Computed values

DFT-r2SCAN gives silicon on the phosphorus site in hexagonal Li3P (under +2% of biaxial strain in the (0001) plane, 1 in 18) (remark: doubtful) a total spin magnetic moment of the cell of 1 μB.
DFT-PBEsol gives a neutral indium vacancy defect (site 1 of 2) in rhombohedral In2GaAlO6 (space group R3, no. 146) (40-atom cell) a total spin magnetic moment of the cell of 2.999 μB and a maximum spin magnetic moment on a single atom of 0.352 μB.
DFT-PBE predicts that Sb substituting for S in marcasite FeS2 (space group Pnnm) (1 in 16) has a total spin magnetic moment of the cell of 0.924 μB and a maximum spin magnetic moment on a single atom of 0.245 μB.
DFT (LDA) predicts that sodium on the calcium site in rhombohedral CsCaH3 (space group R-3m, no. 166) (under -1% of biaxial strain in the (111) plane (on the ordered crystal's own axes), 1 in 7) has a total spin magnetic moment of the cell of 1 μB and a maximum spin magnetic moment on a single atom of 0.083 μB.
DFT-PBE gives a neutral cesium interstitial in trigonal Cs2CoNiCl6 (space group P-3m1, no. 164) (30-atom cell) a total spin magnetic moment of the cell of 14 μB and a maximum spin magnetic moment on a single atom of 2.403 μB.
rev-vdW-DF2 predicts that C substituting for N in BN (space group Fmm2) (1 in 12) has a total spin magnetic moment of the cell of 0.999 μB and a maximum spin magnetic moment on a single atom of 0.273 μB.
DFT (LDA) predicts that chlorine on the selenium site (site 1 of 2) in trigonal Bi3Te2Se (space group P3m1, no. 156) (1 in 6) (remark: doubtful) has a total spin magnetic moment of the cell of 0.000 μB and a maximum spin magnetic moment on a single atom of 0.000 μB.
PBE+D3(BJ) predicts that a neutral germanium vacancy defect (site 2 of 2) in monoclinic SiGe2N4 (space group P21/m, no. 11) (28-atom cell) has a total spin magnetic moment of the cell of 4 μB and a maximum spin magnetic moment on a single atom of 0.333 μB.
DFT-PBEsol gives a neutral nitrogen vacancy defect (site 1 of 4) in triclinic Al2TaNbN4O2 (space group P1, no. 1) (30-atom cell) a total spin magnetic moment of the cell of 1 μB and a maximum spin magnetic moment on a single atom of 0.129 μB.
DFT-PBE gives cobalt on the ruthenium site in rhombohedral LiRuF6 (space group R-3, no. 148) (1 in 4) (remark: doubtful: the moment doesn't fit the electron count, so bands are partly filled on this k-mesh) a total spin magnetic moment of the cell of 10.64 μB and a maximum spin magnetic moment on a single atom of 2.039 μB.
DFT-PBE gives phosphorus on the silicon site (site 7 of 8) in trigonal GeSi2 (space group P3m1, no. 156) (12.5% P) (remark: doubtful) a total spin magnetic moment of the cell of 0.156 μB and a maximum spin magnetic moment on a single atom of 0.022 μB.
DFT-r2SCAN gives a neutral germanium vacancy defect in monoclinic ordered Ge0.5Si0.5O2 (space group P21/c, no. 14) (36-atom cell) a total spin magnetic moment of the cell of 3.966 μB and a maximum spin magnetic moment on a single atom of 0.502 μB.
DFT-PBE gives carbon on the nitrogen site (site 1 of 2) in β-Sn3N4 (12.5% C) (remark: doubtful) a total spin magnetic moment of the cell of 0.143 μB and a maximum spin magnetic moment on a single atom of 0.102 μB.
DFT-PBE gives carbon on the nitrogen site (site 1 of 2) in β-Si3N4 (1 in 16) a total spin magnetic moment of the cell of 1 μB and a maximum spin magnetic moment on a single atom of 0.352 μB.
r²SCAN+D4 predicts that a neutral nitrogen interstitial in wurtzite AlN (space group P63mc, no. 186) (48-atom cell) has a total spin magnetic moment of the cell of 1 μB and a maximum spin magnetic moment on a single atom of 0.299 μB.
DFT-PBE predicts that antimony on the sulfur site in cubic ordered CdS0.75Se0.25 (space group P-43m, no. 215) (1 in 12) (remark: doubtful: the moment doesn't fit the electron count, so bands are partly filled on this k-mesh) has a total spin magnetic moment of the cell of 0.556 μB and a maximum spin magnetic moment on a single atom of 0.112 μB.